Simulation summary

Within r2SCAN, tetragonal aluminum tantalate (#88) (T = 600 K) is found to have a 50% quantile of the κL-weighted phonon frequency distribution for a 100 nm grain size of 97 cm^-1 and a 90% quantile of the κL-weighted phonon frequency distribution for a 100 nm grain size of 495 cm^-1.
monoclinic samarium oxymolybdate (T = 600 K) was studied in r2SCAN, where its 50% quantile of the κL-weighted phonon frequency distribution for a 100 nm grain size equals 56 cm^-1 and its 90% quantile of the κL-weighted phonon frequency distribution for a 100 nm grain size equals 319 cm^-1.
orthorhombic LiMg2ReN4 (#31) (T = 300 K) was studied in r2SCAN, where its 50% quantile of the κL-weighted phonon frequency distribution for a 100 nm grain size equals 96 cm^-1 and its 90% quantile of the κL-weighted phonon frequency distribution for a 100 nm grain size equals 236 cm^-1.
Within r2SCAN, monoclinic Fe6Ga5 (#12) (T = 600 K) is found to have a 50% quantile of the κL-weighted phonon frequency distribution for a 100 nm grain size of 56 cm^-1 and a 90% quantile of the κL-weighted phonon frequency distribution for a 100 nm grain size of 179 cm^-1.
Within r2SCAN, monoclinic Ca3CuIrO6 (#15) (T = 300 K) is found to have a 50% quantile of the κL-weighted phonon frequency distribution for a 100 nm grain size of 71 cm^-1 and a 90% quantile of the κL-weighted phonon frequency distribution for a 100 nm grain size of 255 cm^-1.
Within r2SCAN, Er2Si2O7 (P21/c) (at 600 K) is found to have a 50% quantile of the κL-weighted phonon frequency distribution for a 100 nm grain size of 68 cm^-1 and a 90% quantile of the κL-weighted phonon frequency distribution for a 100 nm grain size of 393 cm^-1.
P-phase copper(I) tetrathiomolybdate (T = 600 K) was studied in r2SCAN+rVV10, where its 50% quantile of the κL-weighted phonon frequency distribution for a 100 nm grain size equals 61 cm^-1 and its 90% quantile of the κL-weighted phonon frequency distribution for a 100 nm grain size equals 130 cm^-1.
Within r2SCAN, ZnTiF6 (R-3) (at 300 K) is found to have a 50% quantile of the κL-weighted phonon frequency distribution for a 100 nm grain size of 72 cm^-1 and a 90% quantile of the κL-weighted phonon frequency distribution for a 100 nm grain size of 307 cm^-1.
rhombohedral CdGaSbS (#160) (T = 600 K) was studied in r2SCAN+rVV10, where its 50% quantile of the κL-weighted phonon frequency distribution for a 100 nm grain size equals 50 cm^-1 and its 90% quantile of the κL-weighted phonon frequency distribution for a 100 nm grain size equals 98 cm^-1.
trigonal BaMg5Bi4 (#164) (T = 300 K) was studied in r2SCAN+rVV10, where its 50% quantile of the κL-weighted phonon frequency distribution for a 100 nm grain size equals 44 cm^-1 and its 90% quantile of the κL-weighted phonon frequency distribution for a 100 nm grain size equals 92 cm^-1.
tetragonal RaAc2PtO5 (#127) (T = 600 K) was studied in r2SCAN, where its 50% quantile of the κL-weighted phonon frequency distribution for a 100 nm grain size equals 80 cm^-1 and its 90% quantile of the κL-weighted phonon frequency distribution for a 100 nm grain size equals 316 cm^-1.
orthorhombic Ba2YInTe5 (#36) (T = 300 K) was studied in r2SCAN+rVV10, where its 50% quantile of the κL-weighted phonon frequency distribution for a 100 nm grain size equals 37 cm^-1 and its 90% quantile of the κL-weighted phonon frequency distribution for a 100 nm grain size equals 87 cm^-1.